First-principles data

We ran r²SCAN shifted to the HSE06 gap on Zr3PS3 [I4132] and found that its long-wavelength refractive index is 6.68, its ε∞ is 44.6, its optical constant n at 589 nm is 1.49, its threshold energy for direct absorption of 1 per micrometer is 0.54 eV, its computed optical absorption onset relative to Eg is 0.30 eV and its threshold energy for direct absorption of 10 per micrometer is 0.57 eV.

When Mg5CaP4 [P-3m1, #164] is calculated with r²SCAN shifted to the HSE06 gap, the long-wavelength refractive index is 2.75, the ε∞ is 7.58, the optical constant n at 589 nm is 3.04, the Δn(λ → ∞) is 0.075, the refractive-index anisotropy at 589 nm is 0.131 and the threshold energy for direct absorption of 1 per micrometer is 2.86 eV.

When Rb2BiWO8P [Ibca, #73] is calculated with r²SCAN shifted to the HSE06 gap + SOC, the long-wavelength refractive index is 1.80, the ε∞ is 3.26, the optical constant n at 589 nm is 1.84, the Δn(λ → ∞) is 0.040, the refractive-index anisotropy at 589 nm is 0.043 and the νd is 31.

We ran r²SCAN shifted to the HSE06 gap + SOC on MgBiKBr6 [P312, #149] and found that its long-wavelength refractive index is 2.00, its ε∞ is 3.99, its optical constant n at 589 nm is 2.12, its Δn(λ → ∞) is 0.062, its refractive-index anisotropy at 589 nm is 0.080 and its νd is 9.3.

We ran r²SCAN+U shifted to the HSE06 gap on CeFeP2O8 [P-3, #147] and found that its long-wavelength refractive index is 1.80, its ε∞ is 3.24, its optical constant n at 589 nm is 1.83, its Δn(λ → ∞) is 0.041, its refractive-index anisotropy at 589 nm is 0.050 and its νd is 28.

We ran r²SCAN+rVV10 shifted to the HSE06 gap on AuCa2P [R3m, #160] and found that its long-wavelength refractive index is 3.23, its ε∞ is 10.4, its optical constant n at 589 nm is 3.07, its Δn(λ → ∞) is 0.751, its refractive-index anisotropy at 589 nm is 0.353 and its threshold energy for direct absorption of 1 per micrometer is 1.12 eV.

We ran r²SCAN+rVV10 shifted to the HSE06 gap on C3H8INO2 [P21/c, #14] and found that its long-wavelength refractive index is 1.65, its ε∞ is 2.73, its optical constant n at 589 nm is 1.68, its Δn(λ → ∞) is 0.027, its refractive-index anisotropy at 589 nm is 0.027 and its νd is 38.

We ran r²SCAN+rVV10 shifted to the HSE06 gap on HgAg2Cl4 [I-42m, #121] and found that its long-wavelength refractive index is 1.94, its ε∞ is 3.76, its optical constant n at 589 nm is 2.03, its Δn(λ → ∞) is 0.048, its refractive-index anisotropy at 589 nm is 0.045 and its threshold energy for direct absorption of 1 per micrometer is 2.56 eV.